DFT results

## gaseous BHMe, name: hydrido(methyl)boron
binary-encounter-Bethe (BEB) theory on Hartree-Fock orbitals with an ωB97M-V threshold results
remark: not checked against measurements
total electron ionization cross section at 8 eV: 0.0171 Å²
total electron ionization cross section at 10 eV: 0.310 Å²
total electron ionization cross section at 12 eV: 0.575 Å²
total electron ionization cross section at 15 eV: 0.997 Å²
total electron ionization cross section at 20 eV: 2.27 Å²
total electron ionization cross section at 30 eV: 4.07 Å²

## pristine W(110) compared with an amorphous Si3N4 surface carrying 4.3 NH2 and 4.3 NH groups per nm², initial uptake of Hf(NO3)4 after the inhibitor (dimethylamino)trimethylsilane (100 Pa; a full layer wherever it stays), P_prec = 10 Pa
transition-state theory on rev-vdW-DF2//r²SCAN+rVV10 (no better than guessing on published processes) results
remark: this method missed its lab check on sticking probabilities; first steps on ideal surfaces, not a film's selectivity; one patch of a glass that a learned potential made; the limits are for a further step that takes 1 s or no time; the slab has a lower form; this approach missed its lab check on selectivity; uptake on Si3N4 may be too high; uptake on W(110) may be too high
lower limit of log_10[R_uptake(W(110))/R_uptake(Si3N4)] at 150 °C: 0.0
upper estimate of log10 of the uptake rate on W(110) relative to Si3N4 at 150 °C: 1.6

## an O vacancy near the interface of SiO2 on Si(001) (model 2), 1.4 Å into the Si from interface 1, total charge 0, reaction: Si-Si + HF → Si-F + H-Si
HSE results
remark: one path at one site in one model; may include a change elsewhere in the stack; not checked against measurements
energy change from the isolated neutral site and gaseous HF to the initial state: -0.09 eV
transition-state energy, E_TS, with the bare neutral site and HF in the gas phase as the energy zero: 1.52 eV
final-state energy on the reaction path, measured from the unreacted neutral site and isolated HF: -0.38 eV

## H-free amorphous silicon oxycarbide with 9 at.% C (Si42C10O64 model), reaction Si-O + H2O → Si-OH + H-O of one molecule with one Si-O bond, one bond chosen as representative, 1.63 Å long, coordination 3 O + 1 C at the attacked Si and 2 Si at the leaving O, angle at that O 139°
r²SCAN+rVV10 results
remark: barely checked against measurements; the glass is a bond-switching model; other bonds change too; probably about 0.2 eV too low, to judge by coupled cluster on molecules; the highest of 3 saddles
transition state energy E_TS (referenced to the free gas and pristine glass): 1.92 eV

## Ru2Si (space group Pnma), Si on Ru's site, the 4c Ru site whose nearest neighbor is Si at 2.44 Å
r²SCAN + dilute-defect thermodynamics results
remark: not checked against measurements
effective defect formation energy in the stoichiometric compound at low temperature: 1.23 eV

## amorphous SiO2 with 4.1 OH per nm², reaction O-H* + Hf(NMe2)4 → O-Hf(NMe2)3* + HNMe2 (Hf(NMe2)4 = tetrakis(dimethylamido)hafnium) at a full inhibitor layer of butanoic acid (bound by nPrCOOH + OH* → C4H7O2* + H2O; 3.4 per nm²), 1.45 nm² cell, gas at 10 Pa
transition-state theory on rev-vdW-DF2//r²SCAN+rVV10 results
remark: not checked against measurements; an unconfirmed saddle; one patch of a glass that a learned potential made; the slab has a lower form; with estimated vibrations
Arrhenius E_a of the reaction from the adsorbed state at 250 °C: 1.41 eV
log10 of the rate constant from the adsorbed state in s⁻¹ at 250 °C: -3.5
log10 of the rate constant of the reverse reaction in s⁻¹ at 250 °C: 4.3
log10 of the probability of reaction per gas-surface collision at 250 °C: -16.5

## V_O + N near the interface of a-SiO2 on a-InGaZnO4 (model 2), depth in a-SiO2 = 1.8 Å, relative to interface 2
HISS results
remark: one site in one model; shallow levels aren't counted
stable charge state at the VBM of amorphous InGaZnO4: 3 e
stable charge state with the Fermi level at the conduction band minimum of a-InGaZnO4: -1 e

## F occupying the oxygen site in amorphous 2:3:1 In-Ga-Zn oxide, charge -1, as a fluoride ion, with two electrons trapped near it, with F bonded to Ga at 1.90 Å, Zn at 2.20 Å, In at 2.22 Å
r²SCAN results
remark: a learned potential made the glass
highest harmonic frequency from a partial Hessian of the defect atoms only: 470 cm^-1
Bader charge on that F atom: -0.80 e

## hydroxylated monoclinic ZrO2(-111) with 4.5 bridging OH/nm², reaction O-H* + TiCl4 → O-TiCl3* + HCl (first ligand exchange), surface cell area 1.33 nm²
transition-state theory on HSE06-D3(BJ)//r²SCAN+rVV10 results
remark: r2SCAN+rVV10 missed its lab check on barriers
log k (base 10, s⁻¹) referenced to the adsorbed state, T = 100 °C: 2.1
log k (base 10, s⁻¹) referenced to the adsorbed state, T = 200 °C: 4.3
log k (base 10, s⁻¹) referenced to the adsorbed state, T = 300 °C: 5.7
log k (base 10, s⁻¹) referenced to the adsorbed state, T = 400 °C: 6.7

## Ga0.75Sc0.25N (wurtzite), Al content 8.33% of cation sites, single-domain, fully relaxed Ga32Sc12Al4N48 supercell, one special quasi-random structure
GGA-PBEsol results
remark: not checked against measurements
piezoelectric coefficient e33: 1.57 C m⁻²
piezoelectric coefficient e31: -0.54 C m⁻²
piezoelectric coefficient e15: -0.27 C m⁻²
clamped-film piezoelectric coefficient e31,f: -1.27 C m⁻²

## ruthenium aluminide (space group Pm-3m), (3 -1 1) face, unreconstructed, vicinal to Al-ended (100), third lowest-energy edge termination in PBEsol at midway chemical potentials, whose least coordinated atom is Al with 7 neighbours, with 1 fewer Al atom per period than the crystal and its terraces would have
LDA on rescaled PBEsol geometries results
remark: not checked against measurements
E_surf (chemical potentials midway between the pure elements' limits): 2.6 J/m²

## gaseous C2F4, name: tetrafluoroethylene
binary-encounter-Bethe (BEB) theory on Hartree-Fock orbitals with an ωB97M-V threshold results
remark: not checked against measurements
total electron ionization cross section at 100 eV: 6.60 Å²
total electron ionization cross section at 200 eV: 6.19 Å²
total electron ionization cross section at 500 eV: 4.16 Å²
total electron ionization cross section at 1000 eV: 2.67 Å²

## O-site Cl dopant in a-InGaZnO4 (3 K/ps quench), Fermi level at E_c, μ referenced to ½E[Cl2] and ½E[O2]
HSE results
remark: a learned potential made the glass; not checked against measurements
SD of E_form over sites (charge state +1): 0.63 eV

## the reaction HN(CH3)2* → N(CH3)2* + H* on Mo/N-terminated β-Mo2N(001)
rev-vdW-DF2 results
TS N···H distance (bond cleavage): 1.54 angstrom
TS imaginary mode frequency with a frozen slab (absolute value): 1268 cm^-1
net atomic Bader charges summed over the adsorbate in the transition state: -0.44 e
ΔE_ZPE‡ for the forward reaction: -0.28 eV

## Si(001)-(2×1)-Cl surface, reaction SiH4(g) + Cl* → H* + SiH3Cl(g) (exchange with a surface group; the two bonds swap partners) at a surface Ge atom next to Ge, surface cell area 2.36 nm²
rev-vdW-DF2//r²SCAN+rVV10 results
remark: not checked against measurements; other bonds change too
ΔE_rxn from the separated reactants to the separated products: -0.20 eV
reaction energy from separated reactants to adsorbed products, before desorption: -0.06 eV

## C (space group Fd-3m), Co on C's site
DD-RSH-CAM results
remark: this method missed its lab check on levels
zero-phonon transition energy for hole capture by the q = -1 defect: 3.06 eV
E_rel (h⁺ capture at q = -1): 0.22 eV
average phonon energy for hole capture in charge state -1: 101 meV
HR factor S, lower limit (h⁺ capture, charge state -1): 2.1
classical barrier height E_b for nonradiative h⁺ capture at q = -1: 9.34 eV
emission peak energy for radiative hole capture in charge state -1: 2.85 eV

## bulk crystalline MgF2 (space group P42/mnm), etch reaction MgF2(s) + CH4(g) → MgF(CH3)(g) + HF(g)
HSE06-D3(BJ)//r²SCAN+rVV10 results
remark: only r2SCAN+rVV10 has a lab check's verdict
ΔE_rxn per atom removed (overall reaction): 6.15 eV

## SiH2Cl2 adsorbed on Si-terminated HfSi(210) (axes b < c < a)
rev-vdW-DF2 results
remark: this method missed its lab check
adsorbate binding energy (negative = attractive): -1.74 eV
reaction energy to form it from the gases HCl, SiH4 and H2: -3.33 eV

## one He atom on free-standing monolayer h-BN with a ten-atom hole (two fused rings) whose 8 rim atoms each carry one H, the relaxed defect's two sides differ, and one is called the upper, at the transition state for passing through
r²SCAN+rVV10 results
energy penalty for distortion of the host sheet: 0.02 eV
total magnetic moment μ_tot (spin contribution): 0.00 Bohr magnetons

## e + CHClBr2 → H + CClBr2+ + 2e (dissociative ionization, gas phase)
PBE0-D3(BJ)//ωB97X-D3(BJ) results
thermodynamic energy threshold E_thr at 0 K: 11.66 eV

## a-In–Ga–Zn–O with cation ratio In:Ga:Zn = 3:1:1, In atom (neighbours O at 2.12, 2.30, 2.30, 2.35 and 2.35 Å; H at 1.74 Å; nearest metal In at 3.01 Å; 1.74 Å from the defect) at interstitial H (charge -1; as H on metal; nearest metals In at 1.7 Å, In at 2.1 Å, In at 3.1 Å, In at 3.5 Å and Ga at 4.0 Å)
r²SCAN results
remark: not checked against measurements; a learned potential made the glass; usually not the lowest form at this charge; includes a lasting rearrangement of the glass; without the cell's charged background, about 0.2 eV higher per unit of positive charge; with the core hole its sign may differ
initial-state In 1s core-level shift (CLS) from the mean In binding energy in the defect-free film: 0.23 eV
initial-state In 1s core-level binding energy shift relative to the same atom in the defect-free structure: 0.15 eV

## YAl3N4 (space group Cm), Ni on Al's site, an ordered alloy, on the 2a site with 4 N neighbours at a mean 1.96 Å
HSE results
remark: less sure for a partly filled d or f shell; the host's gap may be too narrow; this method missed its lab check
(0/+3) thermodynamic transition level above the valence band edge: 0.66 eV
(0/+3) thermodynamic transition level below the conduction band edge: 3.08 eV
acceptor ionization energy (-1/0): 1.06 eV
(-1/0) thermodynamic transition level below the conduction band edge: 2.68 eV
(-2/-1) thermodynamic transition level above the valence band edge: 2.83 eV
(-2/-1) thermodynamic transition level below the conduction band edge: 0.91 eV

## dipolar dissociation (DD) channel e⁻ + COCl2 → Cl⁻ + [ClCO]⁺ + e⁻ (gas phase)
ωB97M-V//ωB97X-D3(BJ) results
remark: not checked against measurements
thermodynamic energy threshold E_thr at 0 K: 8.01 eV

## F on O's site in amorphous Ga2O3, charge +1, as a fluoride ion, with F bonded to Ga at 1.92 Å, Ga at 1.95 Å
r²SCAN results
remark: a learned potential made the glass
highest harmonic frequency from a partial Hessian of the defect atoms only: 461 cm^-1
Bader charge on that F atom: -0.79 e